Simulation summary

KAlF<sub>4</sub> in P4/mbm, tetragonal | HSE06 | theoretical E<sub>g</sub> (direct) 9.69 eV
B2ZnZr2 in P-6m2 | PBE | atomic volume 14.4 Å^3/atom
Be<sub>2</sub>B<sub>2</sub>O<sub>5</sub> in Cmc2<sub>1</sub>, orthorhombic | DD-r2SCANH | theoretical band gap 11.75 eV
K<sub>2</sub>SnSe<sub>3</sub> in P-1, triclinic | HSE06 | formation energy per atom -0.99 eV atom⁻¹
Er6Sc2As7 in Fm-3m | r2SCAN | atomic volume 23.9 Å^3/atom
CsTlHfO<sub>3</sub> in C2/m, monoclinic | r2SCAN | total magnetic moment per atom 0.00 Bohr magnetons per atom
Cs<sub>2</sub>PdBi<sub>2</sub> in Cmcm, orthorhombic | r2SCAN+rVV10 | theoretical band gap 0.80 eV
K<sub>2</sub>LiNbF<sub>6</sub> in I4/mmm, tetragonal | r2SCAN | maximum magnetic moment on an individual atom 0.98 Bohr magnetons | saturation magnetization 0.00 T | lowest energy among non-FM spin configurations, referenced to FM -1 meV per magnetic atom
BiCuOSe in P4/nmm | r2SCAN+rVV10 | theoretical density 8.95 g/cc | energy above the convex hull of competing phases -11 meV/atom | energy of cohesion 3.82 eV atom⁻¹; vs experimental value: density = 8.9 g/cm³ (ZrCuSiAs type, 298 K, theoretical density from lattice parameters)
HfTiAl in P63/mmc | PBEsol | Allen–Dynes logarithmic average frequency 15.0 meV | clean-limit London penetration depth 65 nm | superconducting coherence length in the clean limit 519 nm | electron–phonon coupling constant times mean square phonon energy 171 meV²
LiCrVO<sub>4</sub> in Imma, orthorhombic | r2SCAN+U (remark: the magnetic order is undecided) | maximum magnetic moment on an individual atom 2.41 Bohr magnetons | saturation magnetization 0.00 T | lowest energy among non-FM spin configurations, referenced to FM -16 meV per magnetic atom
PdClF in P2<sub>1</sub>, monoclinic | r2SCAN+rVV10 | total magnetic moment per atom 0.00 Bohr magnetons per atom
K<sub>2</sub>Te<sub>7</sub> in R-3, rhombohedral | HSE06 | B (HSE06) 16 GPa | shear modulus calculated with the HSE06 hybrid functional 3 GPa | Young's modulus calculated with HSE06 10 GPa
KHg<sub>2</sub>In<sub>2</sub> in I4/mmm, tetragonal | r2SCAN | theoretical density 7.69 g/cc | energy above the convex hull of competing phases 26 meV/atom | energy of cohesion 1.52 eV atom⁻¹ | total density of states (TDOS) at E<sub>F</sub> 0.44 per eV per atom
GdHg<sub>6</sub>Sn in Fm-3m, cubic | r2SCAN | maximum magnetic moment on an individual atom 7.36 Bohr magnetons | saturation magnetization 0.46 T | absolute spin polarisation at the Fermi level 11 % | lowest energy among non-FM spin configurations, referenced to FM 75 meV per magnetic atom
AlFe2O6Ti in P1 | r2SCAN+U | formation energy per atom -2.53 eV atom⁻¹
MgNiAl<sub>4</sub>S<sub>8</sub> in R3m, rhombohedral | r2SCAN | formation energy per atom -1.20 eV atom⁻¹
Sr<sub>2</sub>MnP<sub>2</sub> in Cmc2<sub>1</sub>, orthorhombic | r2SCAN | atomic volume 25.9 Å^3/atom
Ca<sub>2</sub>ReTcO<sub>6</sub> in R-3, rhombohedral | r2SCAN | formation energy per atom -2.36 eV atom⁻¹
Li<sub>2</sub>S<sub>2</sub> in I4/mcm, tetragonal | r2SCANh | atomic volume 20.6 Å^3/atom
jacutingaite-type HgPd<sub>2</sub>Se<sub>3</sub> | HSE06 | theoretical band gap 0.00 eV
AuAlS2 in Fdd2 | r2SCAN+rVV10 | total magnetic moment per atom 0.00 Bohr magnetons per atom
NiZrF<sub>6</sub> in Fm-3m, cubic | PBE | formation energy per atom -2.98 eV atom⁻¹
Ga<sub>2</sub>Si<sub>2</sub>O<sub>7</sub> in C2/m, monoclinic, no spin | r2SCAN | theoretical E<sub>g</sub> (direct) 4.56 eV